Calculated properties

We ran r²SCAN on a CuBa(112̄0) slab in R3̄m, #166 (4.4 Å film) and found that its density of states within about 0.2 eV of the Fermi energy is 0.544 states/eV per atom. When a Ga₈Pt₆Si(101̄1) slab in R3̄, #148 (11.7 Å film) is calculated with r2SCAN+SOC, the density of states within about 0.2 eV of the Fermi energy is 0.294 states/eV per atom. When a Ru₃TiP₂(110) slab in Pmc2₁, #26 (9.8 Å film) is calculated with r2SCAN+D3(BJ)-ATM, the density of states within about 0.2 eV of the Fermi energy is 0.534 states/eV per atom. We ran PBEsol on a FeZr₂Si₂(010) slab in C2/m, #12 (3.9 Å film) and found that its density of states within about 0.2 eV of the Fermi energy is 1.035 states/eV per atom.